With r2SCAN+rVV10, we obtain for a PtSi (100)/ZnTe (110) stack (remark: this method failed a lab check: work of separation) a W_sep of 1.17 J/m^2.
With DFT (r2SCAN), we obtain for the GaN (10-10)/La3In interface an interface energy per unit area of -0.97 J/m^2.